DFT results

Formula & Space group & Theory & Remark & Result \\
\hline
kesterite Ag2ZnSnS4 & - & r²SCAN + SOC & The undoped crystal's own electrons and holes change the coefficient by 10 μV/K or more up to 10¹⁸ per cm³ at 900 K, and the second set's often at heavier doping and lower temperature too. Those values hang on the gap, and on giving electrons and holes the same relaxation time. r2SCAN usually makes a gap too narrow. HSE06 gives these bands a gap of 1.63 eV & undoped Seebeck coefficient with scattering by density of states (600 K) -794 μV/K; undoped Seebeck coefficient with scattering by density of states (900 K) -519 μV/K \\
B1 Co1 W1 & Pnma & HSE06 + SOC & - & undoped Seebeck coefficient with scattering by density of states (300 K) -8 μV/K; undoped Seebeck coefficient with scattering by density of states (600 K) -18 μV/K; undoped Seebeck coefficient with scattering by density of states (900 K) -22 μV/K \\
Ag1 Au1 Ba1 Se2 & Cmme & r²SCAN + SOC & The undoped crystal's own electrons and holes change the coefficient by 10 μV/K or more up to 10¹⁸ per cm³ at 900 K, and the second set's often at heavier doping and lower temperature too. Those values hang on the gap, and on giving electrons and holes the same relaxation time. r2SCAN usually makes a gap too narrow. HSE06 gives these bands a gap of 1.26 eV & undoped Seebeck coefficient with scattering by density of states (600 K) 436 μV/K; undoped Seebeck coefficient with scattering by density of states (900 K) 310 μV/K \\
As2 Ge1 Zn1 & P-4m2 & r²SCAN + SOC & The undoped crystal's own electrons and holes change the coefficient by 10 μV/K or more up to 10²⁰ per cm³ at 300 K, up to 10²⁰ at 600 K and up to 10²⁰ at 900 K, and the second set's often at heavier doping and lower temperature too. Those values, of which some even have their sign reversed, hang on the overlap, and on giving electrons and holes the same relaxation time. r2SCAN can close a real gap & undoped Seebeck coefficient with scattering by density of states (300 K) -66 μV/K; undoped Seebeck coefficient with scattering by density of states (600 K) -74 μV/K; undoped Seebeck coefficient with scattering by density of states (900 K) -69 μV/K \\
MgNi3B2 & P6422 & r²SCAN + SOC & The undoped crystal's own electrons and holes change the coefficient by 10 μV/K or more up to 10²¹ per cm³ at 300 K, up to 10²¹ at 600 K and up to 10²¹ at 900 K, and the second set's often at heavier doping and lower temperature too. Those values hang on the overlap, and on giving electrons and holes the same relaxation time. r2SCAN can close a real gap & undoped Seebeck coefficient with scattering by density of states (300 K) 15 μV/K; undoped Seebeck coefficient with scattering by density of states (600 K) 12 μV/K; undoped Seebeck coefficient with scattering by density of states (900 K) 9 μV/K \\
Bi1 K1 S2 & R-3m & HSE06 + SOC & - & undoped Seebeck coefficient with scattering by density of states (900 K) -804 μV/K \\
CdGaAsS & R3m & HSE06 + SOC & - & undoped Seebeck coefficient with scattering by density of states (900 K) -731 μV/K \\
ordered CuInSe0.5S1.5 & C2 & HSE06 + SOC & - & undoped Seebeck coefficient with scattering by density of states (600 K) -889 μV/K; undoped Seebeck coefficient with scattering by density of states (900 K) -579 μV/K \\
inverse spinel Zn2SnO4 & Imma & r²SCAN + SOC & - & undoped Seebeck coefficient with scattering by density of states (900 K) -840 μV/K \\
ZnGeAsP & I212121 & r²SCAN + SOC & The undoped crystal's own electrons and holes change the coefficient by 10 μV/K or more up to 10¹⁸ per cm³ at 900 K, and the second set's often at heavier doping and lower temperature too. Those values hang on the gap, and on giving electrons and holes the same relaxation time. r2SCAN usually makes a gap too narrow. HSE06 gives these bands a gap of 1.60 eV & undoped Seebeck coefficient with scattering by density of states (600 K) -234 μV/K; undoped Seebeck coefficient with scattering by density of states (900 K) -85 μV/K \\
AgBiZrS4 & Imma & r²SCAN + SOC & The undoped crystal's own electrons and holes change the coefficient by 10 μV/K or more up to 10¹⁸ per cm³ at 900 K, and the second set's often at heavier doping and lower temperature too. Those values hang on the gap, and on giving electrons and holes the same relaxation time. r2SCAN usually makes a gap too narrow. HSE06 gives these bands a gap of 1.32 eV & undoped Seebeck coefficient with scattering by density of states (600 K) -274 μV/K; undoped Seebeck coefficient with scattering by density of states (900 K) -179 μV/K \\
CaGe2 & P63mc & r²SCAN + SOC & The undoped crystal's own electrons and holes change the coefficient by 10 μV/K or more up to 10²⁰ per cm³ at 300 K, up to 10²⁰ at 600 K and up to 10²⁰ at 900 K, and the second set's often at heavier doping and lower temperature too. Those values, of which some even have their sign reversed, hang on the overlap, and on giving electrons and holes the same relaxation time. r2SCAN can close a real gap. HSE06 gives these bands no gap & undoped Seebeck coefficient with scattering by density of states (300 K) 26 μV/K; undoped Seebeck coefficient with scattering by density of states (600 K) 59 μV/K; undoped Seebeck coefficient with scattering by density of states (900 K) 58 μV/K \\
O7 Sn1 Sr1 Ta2 & I-4m2 & HSE06 + SOC & - & undoped Seebeck coefficient with scattering by density of states (900 K) -512 μV/K \\
Li4 P2 Sr1 & R-3m & HSE06 + SOC & - & undoped Seebeck coefficient with scattering by density of states (900 K) -124 μV/K \\
Be1 P2 & C2/c & HSE06 + SOC & - & undoped Seebeck coefficient with scattering by density of states (900 K) 233 μV/K \\
SrRh2Ga2 & Fddd & HSE06 + SOC & - & undoped Seebeck coefficient with scattering by density of states (300 K) 101 μV/K; undoped Seebeck coefficient with scattering by density of states (600 K) 73 μV/K; undoped Seebeck coefficient with scattering by density of states (900 K) 41 μV/K \\